We ran RPBE-D3//r2SCAN+rVV10 on Sn(NMe2)4 adsorbed on bare MgO(100) (coverage 0.71 per nm², intact) (remark: not checked against measurements) and found that its adsorption energy (negative if bound) is -2.12 eV.

When a Zr atom (in Cl3Zr; bonded to 3 Cl, and to 3 O of the surface) of reacted ZrCl4 (split into Cl3Zr (on Hf and O) and Cl (on Hf)) on hydroxylated (-111) surface of monoclinic HfO2 with 2.3 terminal and 2.3 bridging OH groups per nm² (θ = 0.76 nm⁻²) is calculated with r2SCAN ΔSCF on r2SCAN+rVV10 geometries (remark: its lab check passed, but had no case like this; its calibration, in a metal, may not carry over; other products may be lower; less sure for a transition metal in a compound), the Zr 3d5/2 core ionization energy (relative to the vacuum level of the surface with no adsorbate, calibrated using one experimental peak) is 187.19 eV.

We ran PBEsol on HSE06 geometries on Al on Ga's site next to a vacancy of Ga in wurtzite GaN (space group P63mc) (charge -1, spin 1, about C1 symmetry, nucleus: N with 3 Ga at 1.86 to 1.87 Å, 3.47 Å from the atom with the most spin) and found that its isotropic hyperfine parameter A_iso of ¹⁴N is 5.56 MHz, its b(¹⁴N) in A∥ = a + 2b is 3.99 MHz, its ¹⁴N NQCC is -1.00 MHz and its net spin within the atom's Voronoi cell is 0.181 electrons.

We ran r2SCAN+rVV10 with HSE06 band edges + a hydrogenic model with r2SCAN's band mass on Ge_{Te} in t-Te (dopant-favourable growth limit, (Δμ_Ge, Δμ_Te) = (-0.13, 0) eV with respect to the elements) (remark: an unsure finite-size correction; not converged with the cell's size; not checked against measurements) and found that its formation energy (charge 0, Fermi level at VBM) is 1.37 eV.

When B2H6 adsorbed at the bare (-111) face of monoclinic ZrO2 (coverage 0.75 per nm², reacted: 1 of its B on 1 O, 3 of its H on 1 Zr, 1 of its B on 1 Zr, rearranged, and in the adsorbate 1 B-H bond opened) is calculated with RPBE-D3//r2SCAN+rVV10 (remark: not checked against measurements; other products may be lower), the reactive adsorption energy E_ads vs. gas-phase adsorbate (more negative = stronger binding) is -1.38 eV.

When the reaction cyclo[CH2CH2CHCHCH]* → CpH* + H* on Ni-terminated δ-Ni2Si(100) (axes b < a < c) is calculated with optB88-vdW//rev-vdW-DF2 (remark: not checked against measurements), the reaction energy with each species adsorbed separately is -0.23 eV.

When the ligand-exchange pathway from MoO2Cl2 + SiH(CH3)3 to MoH(O)2Cl + SiCl(CH3)3 in the gas phase is calculated with ωB97M-V//ωB97X-D3(BJ) (remark: not checked against measurements), the enthalpy change of the reaction at 298 K is 4.4 kJ mol⁻¹, the ΔrG(100 °C, 1 bar) is 1.6 kJ mol⁻¹, the ΔrG(200 °C, 1 bar) is 0.7 kJ mol⁻¹, the ΔrG(300 °C, 1 bar) is -0.3 kJ mol⁻¹ and the ΔrG(400 °C, 1 bar) is -1.3 kJ mol⁻¹.

We ran HSE06 ΔSCF on r2SCAN geometries on Hf on Si's site in diamond cubic Si (space group Fd-3m) (charge 0, atom: Si with 3 Si at 2.34 Å and 1 Hf at 2.59 Å, 2.6 Å from the defect) (remark: such values missed their lab check; one k-point can split like atoms by about 0.3 eV; the frozen core may make Si's shifts 10 to 20% too large) and found that its Si 2p core-level shift relative to the perfect crystal is -0.68 eV.

When the reaction La-O + H2O → La-OH + H-O of one molecule with one La-O bond in a-La2Si2O7 (one bond selected for low ETS, r = 2.16 Å, CN(attacked La) = 6 O, CN(leaving O) = 3 La, θ(La–O–La) = 127° and 138° relative to the bond) is calculated with r2SCAN on r2SCAN+rVV10 geometries (remark: the same calculation in r2SCAN+rVV10 missed its lab check on reaction energies; a learned potential made the glass; other bonds change too; the search is unsure in glasses with a metal; the attacked bond doesn't fully break), the product-state energy with the free molecule plus empty glass as the zero of energy (negative = more stable) is -0.82 eV.

We ran LDA on tetragonal (P42/nmc) ZrO2 with Nb on 3.12% of the cation sites and N on 1.56% of the anion sites (stress-free, one quasi-random Zr31NbO63N cell) (remark: the same calculation in r2SCAN+rVV10 missed its lab check) and found that its energy above the polar orthorhombic phase (Pca2_1) is 10.3 meV per formula unit.

We ran r2SCAN-D4//ωB97X-D3(BJ) on the gas-phase dissociative electron attachment e⁻ + MoCp2Me2 → MoCpMe2⁻ + Cp (remark: not checked against measurements; a ground state's spin is unsure) and found that its thermochemical onset at 0 K is 2.76 eV.

When a Ga atom (bonded to 4 O; 2.92 Å from the defect) at an O vacancy (charge +2; the missing O was bonded to 1 In, 1 Ga and 1 Zn; nearest metals Zn at 1.7 Å, In at 2.1 Å, Ga at 2.9 Å, Zn at 3.2 Å and Zn at 3.5 Å) in a-InGaZnO4 obtained at a quenching rate of 270 K ps⁻¹ is calculated with r²SCAN (remark: not checked against measurements; a learned potential made the glass; includes a lasting rearrangement of the glass; without the cell's charged background, about 0.2 eV higher per unit of positive charge; with the core hole its sign may differ), the initial-state ΔBE(Ga 1s) vs. the Ga mean in the defect-free film is 0.15 eV and the initial-state Ga 1s core-level binding energy shift relative to the same atom in the defect-free structure is 0.49 eV.

When the CsCl-type NiAl(110) / NaCl-type TaN(111) (7 atomic planes, Ta-terminated) / CsCl-type NiAl(110) junction (bottom layer first, near-coincidence cell with 8, 11 and 8 surface unit cells, strain no more than 2.4%, twist angles between neighbouring crystals' close-packed directions θ1 = 8°, θ2 = 8°) is calculated with LAK + Landauer transport (remark: the same calculation in r2SCAN missed its lab check on sharp joins of pure metals; an idealized interface), the resistance-area product is 2.71 fΩ m², the mean electron reflectance is 73.6 % and the areal Landauer conductance is 0.2717 ×10¹⁵ S/m².

We ran rev-vdW-DF2 on the dissociation of adsorbed CHOH into adsorbed HCO and adsorbed H on the Ru/Si-terminated (110) surface of CsCl-type RuSi and found that its TS O···H distance (bond cleavage) is 1.48 Å, its magnitude of the imaginary vibrational wavenumber at the saddle point, slab kept rigid is 891 cm^-1, its Bader charge on the adsorbate in the transition state (net) is -0.16 e and its zero-point energy correction to the forward activation energy is -0.21 eV.

We ran r²SCAN on an unsupported (110) film with a thickness of 1.3 nm, made of Al3 Sc1 (space group Pm-3m) (9 atomic layers, Al-terminated on both sides, T = 300 K, transport along [1-10]) (remark: not checked against measurements) and found that its Sharvin conductance per unit width with EF shifted by -0.2 eV is 7.09 G₀/nm, its Sharvin conductance per unit width with EF shifted by -0.1 eV is 7.95 G₀/nm, its Sharvin conductance per unit width with EF shifted by +0.1 eV is 7.13 G₀/nm and its Sharvin conductance per unit width with EF shifted by +0.2 eV is 6.60 G₀/nm.

We ran LC-ωPBE-D3(BJ)/SMD//B3LYP-D4 on the aqueous-phase reaction of H3PO4, aided by H3O⁺, with the silicon nitride model compound Si(NHSiH3)2(OH)-NHSiH3 to break the Si–N bond (associative mechanism, not the lowest pathway located, 3 additional explicit waters, preformed etchant complex at 1 mol/L) (remark: this method missed its lab check; ωB97M-V's Si-N barriers are far below those from measured etch rates) and found that its free energy of activation ΔG_act (25 °C, max. rise from reactants or any prior minimum) is 40.1 kJ mol⁻¹.

When Cl substituting for Al at the RuAl(110)/N-terminated TiN(111) coincidence interface (Γ = 1/1.64 atoms/nm², 13:21 interface supercell, twisted by 11.3°, TiN lattice strained 1.7% and -1.2%) is calculated with r²SCAN (remark: this method missed its lab check; an idealized interface, with no sites tried inside the TiN; the host has moments that may be an artifact; may not be fully relaxed), the free-surface minus interface segregation energy per solute atom (Rice-Wang, negative = embrittling), with the solute on the RuAl fracture surface is -2.42 eV and the change in ideal work of separation per unit area on solute segregation, solute remaining on the RuAl surface is -0.24 J/m2.

When the reaction P-O + HCl → P-Cl + H-O of one molecule with one P-O bond in glassy phosphosilicate network of composition Si32P4O74 with 0.125 P atoms per Si (at a representative 1.57 Å P–O bond, attacked P coordinated by 4 O, leaving O by 1 P and 1 Si, P–O–Si angle 122°) is calculated with r2SCAN+rVV10 (remark: the glass is a bond-switching model; other bonds change too), the zero-point energy correction to the reaction energy (relative to the free gas and the empty glass) is 0.14 eV.

When gaseous Ru(CO)4(CNMe)⁺ (doublet, cation of: tetracarbonyl(methyl isocyanide)ruthenium) is calculated with ωB97X-D3(BJ), the highest Hirshfeld spin population on one carbonyl ligand is 0.09 and the Hirshfeld spin population on the methyl isocyanide ligand is 0.06.

We ran r2SCAN+rVV10 on polar orthorhombic (Pca21) ZrO2 with Ce on 25% of the cation sites (stress-free, one quasi-random Zr24Ce8O64 cell) (remark: the polar phase is strongly distorted) and found that its Born effective charge Z* of Ce (average) is 5.56 e, its Born effective charge Z* of Zr (average) is 5.50 e and its Born effective charge Z* of O (average) is -2.76 e.

When the gas-phase dissociation InH2(hmds)⁻ → InH2 + hmds⁻ (hmds: bis(trimethylsilyl)amido) is calculated with ωB97M-V//ωB97X-D3(BJ) (remark: not checked against measurements), the 0 K dissociation energy is 1.79 eV.

We ran LDA on a rutile cell of 8 TiO2 formula units with 2 Ti replaced with Al and 1 O atom removed (most stable of the arrangements considered, (101) epilayer, 50% of the pseudomorphic strain on IrO2, symmetry P1, ideal rutile lattice directions) (remark: the same calculation in r2SCAN+rVV10 missed its lab check; r2SCAN+rVV10 missed a lab check of how strain shifts anatase's soft mode; undoped rutile TiO2 comes out much too soft) and found that its ω_soft (E ∥ a) is 271 cm^-1, its frequency of the soft mode polarized along b is 271 cm^-1, its soft-mode frequency ωs in the c direction is 125 cm^-1, its Δε_soft/ε_ion along a is 0.11, its soft-mode fraction of the ionic dielectric constant along b is 0.12 and its soft-mode fraction of the ionic dielectric tensor component ε_ion,cc is 0.13.

When electron-impact ion-pair formation from gas-phase Ag(OH) giving Ag⁺ + OH⁻ is calculated with B2GP-PLYP-D3(BJ)//ωB97X-D3(BJ) (remark: not checked against measurements), the thermochemical onset at 0 K is 8.12 eV.

When the reaction Al(hfac)I2* → Al(hfac)I* + I* on Al-terminated θ-CuAl2(001) (hfac: hexafluoroacetylacetonate) is calculated with RPBE//rev-vdW-DF2 (remark: this method puts whole depositions too far uphill; an adsorbate has partly split), the reaction energy with each species adsorbed separately is -0.14 eV.